Computed values

When off-center F on Al's site in Ni2Al3 (P-3m1) (the 1a Al site) is calculated with RPBE (remark: not checked against measurements; a lower pair with a displaced host atom isn't counted; only metastable, as the same atoms are lower as a pair), the formation energy above that of the most favorable F site, at the Ni-rich extreme where the formation energy of a native defect falls to zero is 2.57 eV.